According to r2SCAN with HSE06 band edges, interstitial Mg in perovskite KMgF3 [Pm-3m] (in the growth that favours it most) (remark: further charges may be stable) has a formation energy with Fermi level at valence band top (charge +2) of -8.54 eV, a formation energy with Fermi level at valence band top (charge +1) of -1.22 eV and a formation energy with Fermi level at valence band top (charge 0) of 7.43 eV. According to HSE06, the (01-12) face of HfCr3GaSe8 [R3m] (3 Se termination above Cr2Se, from the bulk band edges) has an electron affinity of 5.11 eV. According to r2SCAN with HSE06 band edges, the point defect As_Si in Os2Si3 [Pbcn] (Wyckoff 8d, x = 0.13, y = 0.4, z = 0.4, optimal growth conditions for forming this defect) has a formation energy with Fermi level at valence band top (charge +1) of -0.16 eV and a formation energy with Fermi level at valence band top (charge 0) of 1.26 eV. At the r²SCAN level, a neutral Fe vacancy in FeAl3Si2 [Pbcn] (Fe-rich) shows a formation energy of 2.81 eV. At the r2SCAN+rVV10 level, the (10-11) face of Cd2SrAs2 [P-3m1] (Cd termination above As) shows a tensile surface stress averaged over directions of 0.4 N/m. According to HSE06, In on Sn's site next to Zn on Sn's site in rutile SnO2 [P42/mnm] (remark: the host may rearrange around In_Sn–Zn_Sn(-1)) has a binding energy (positive if they attract) (Fermi level at mid-gap) of -0.10 eV. According to r2SCAN+U, Ti3LaBa2O9 [Cmmm] has a volume of 12.6 Å³ per atom. According to HSE06, the (B_C + Va_Si) complex in 4H-SiC (remark: B_C–v_Si(0) can rearrange into a lower defect; B_C–v_Si can rearrange into a lower defect) has a net spin moment (charge 0) of 1 μB. According to r2SCAN with HSE06 band edges, Nb vacancy in baddeleyite-type NbON [P21/c] has a zero phonon line (hole capture at charge +2) of 1.72 eV, a relaxation energy (hole capture at charge +2) of 1.36 eV, a mean phonon energy (hole capture at charge +2) of 45 meV and a classical barrier to nonradiative capture (hole capture at charge +2) of 0.02 eV. According to r²SCAN, the (01-12) face of Pt3MnCa2 [R-3m] (MnPt termination above Ca and, on the other side, Ca termination above 2 Pt) has a mean surface energy of 1.26 J/m² and a mean tensile surface stress averaged over directions of 1.6 N/m. At the r²SCAN level, the (111) face of WHgO4 [C2/c] (O termination above O and O, from the bulk band edges) shows an electron affinity of 4.92 eV. At the HSE06 level, the (011) face of Sc2Te3 [Immm] (Te termination above Sc, Te and Sc, from the bulk band edges) shows an electron affinity of 4.59 eV.